First-principles data

BaCaAs$_{2}$ in P-6m2, #187, uniaxial strain ∥ [1-100]: +1% by GGA-PBEsol => lowest Γ-point phonon frequency excluding acoustic modes (imaginary reported as negative) 92.23 cm-1
NiAl7 in Fm-3m, on the lattice of TiAl7 by r2SCAN meta-GGA (remark: doubtful: the k-mesh, or the interpolation on it, may be too coarse) => density of electronic states g(E) within roughly 0.2 eV on either side of the Fermi level 0.471 states/eV per atom
PtAu$_{2}$ in C2/m, #12 by r2SCAN meta-GGA => a-axis lattice constant 9.072 Å, b lattice parameter 4.033 Å, cell parameter along the c axis 5.781 Å, ρ$_{calc}$ 19.52 g/cc, mean nearest-neighbour distance 2.847 Å, conventional unit cell angle β 108.7 °
Sc$_{4}$O$_{2}$SbTe in P-6m2, #187 by GGA-PBEsol => electron-phonon resistivity at 300 K 45.1 μΩ cm
inverse perovskite Ca$_{3}$SnO, (111) plane strained biaxially by +1.5%, remaining dimensions unchanged by CHGNet 0.3.0 (machine-learned potential) => lowest Γ-point phonon frequency excluding acoustic modes (imaginary reported as negative) -162.8 cm-1
YTi2N3 in P-3m1 by MACE-MPA-0 (machine-learned potential) => E$_{f}$ -1.68 eV per atom
MgAl$_{2}$O$_{4}$ (magnesium aluminum oxide) in Cmcm, #63, uniaxial strain ∥ [100]: +1.5% by GGA-PBEsol => energy relative to the unstrained structure 2.666 meV atom⁻¹, σ$_{uniaxial}$ (tensile > 0) 6.544 GPa
Cd$_{3}$Zn$_{2}$STe$_{4}$ in Cm, #8, biaxial ε$_{∥}$ = -1.2%, (010) plane by DFT-LDA => theoretical band gap 0.62 eV